DFT results

r2SCAN with HSE06 band edges gives a Pb substitutional on Bi (Pb_Bi) in KBi2CuS4 in Cmc21 (4a site at (0, 0.35, 0.21)) (remark: further charges may be stable) a transition level ε(0/-1) measured from the VBM of 0.24 eV and a transition level ε(0/-1) measured down from the CBM of 1.26 eV.